{"formula": "PtIr2NiSi4", "sg": "Pm", "xc": "GGA-PBE", "mean distance d_avg of the 10 nearest atoms from the Ir site [Å]": 2.624}